First-principles data

[PBEsol ΔSCF on r2SCAN+rVV10 geometries] bare RuAl(110), surface Ru atom (bonded to 6 Al and 4 Ru, and to Cl of the adsorbate; 0.1 Å above the adsorbate-free surface's top heavy atom; one of 2 alike) beside reacted AlMe2Cl (split into C2H6Al (on Ru) and Cl (on Al and Ru)), coverage 1.00 per nm² (remark: its lab check passed, but had no case like this; other products may be lower): XPS chemical shift of Ru 3d5/2 from the substrate component = -0.04 eV